Computed values

Sn$_2$Pt$_3$S$_2$Se$_8$ (P3m1, trigonal) by LDA → average DOS within approximately ±0.4 eV of the Fermi level 0.165 states/eV per atom
NbW$_6$CN$_6$ (P3m1, trigonal), substitutional As impurity at the N site (As$_\text{N}$) (site 4 of 6), 16.7% As substitution by HSE06 → average DOS within approximately ±0.4 eV of the Fermi level 0.312 states/eV per atom
MnZnGa$_2$ intermetallic (P4/mmm, tetragonal), substitutional Cu impurity at the Zn site (Cu$_\text{Zn}$), 1/8 substitution by HSE06 → average DOS within approximately ±0.4 eV of the Fermi level 0.227 states/eV per atom, net spin magnetization integrated over the cell 0.000 Bohr magnetons, largest atomic spin magnetic moment 4.123 Bohr magnetons
Sc$_3$RuPd$_2$ intermetallic (P4/mmm, tetragonal), neutral Pd vacancy (V$_\text{Pd}$), 24 atoms per supercell by MS0 → average DOS within approximately ±0.4 eV of the Fermi level 0.510 states/eV per atom